Calculations on SrPtGeSi2 [No. 107] with DFT-r2SCAN yield an imaginary part of the dielectric constant due to interband transitions at 0.5 eV of 49, an imaginary part of the dielectric constant due to interband transitions at 0.75 eV of 55, an imaginary part of the dielectric constant due to interband transitions at 1 eV of 36, an imaginary part of the dielectric constant due to interband transitions at 1.25 eV of 32, an imaginary part of the dielectric constant due to interband transitions at 1.5 eV of 18 and an imaginary part of the dielectric constant due to interband transitions at 2 eV of 11.

Calculations on ScZrPt2 [Amm2] with DFT-r2SCAN yield an imaginary part of the dielectric constant due to interband transitions at 0.5 eV of 76, an imaginary part of the dielectric constant due to interband transitions at 0.75 eV of 68, an imaginary part of the dielectric constant due to interband transitions at 1 eV of 36, an imaginary part of the dielectric constant due to interband transitions at 1.25 eV of 28, an imaginary part of the dielectric constant due to interband transitions at 1.5 eV of 17 and an imaginary part of the dielectric constant due to interband transitions at 2 eV of 15.

Calculations on Mg3Zr [P4/nmm] with DFT-r2SCAN yield an imaginary part of the dielectric constant due to interband transitions at 0.5 eV of 48, an imaginary part of the dielectric constant due to interband transitions at 0.75 eV of 77, an imaginary part of the dielectric constant due to interband transitions at 1 eV of 101, an imaginary part of the dielectric constant due to interband transitions at 1.25 eV of 57, an imaginary part of the dielectric constant due to interband transitions at 1.5 eV of 39 and an imaginary part of the dielectric constant due to interband transitions at 2 eV of 20.

With DFT-r2SCAN, we obtain for NbNi8 [No. 139] an imaginary part of the dielectric constant due to interband transitions at 3 eV of 17 and an imaginary part of the dielectric constant due to interband transitions at 5 eV of 7.4.